First-principles data

We ran HISS on Ga3Al2N4P (space group Cm) (-2% biaxial strain in the (010) plane) and found that its computed smallest direct gap is 2.344 eV, its energy relative to the unstrained cell is 12.39 meV/atom and its mean in-plane stress, positive in tension is -8.290 GPa. We ran DFT-HSE06 on TiAuGa (space group #216) (on the lattice of HfAuGa) (remark: without LO-TO splitting) and found that its highest zone-center phonon frequency is 193 cm-1. We ran DFT-PBEsol on Y3Au3Ag3Al2Ga (space group #44) (+3.6% uniaxial strain along [001]) and found that its volume is 19.2 Å³/atom. When Mg2V2O7 (space group C2/m) is calculated with DFT-r2SCAN, the mean distance from the Mg site to its 6 nearest neighbours is 2.112 Å.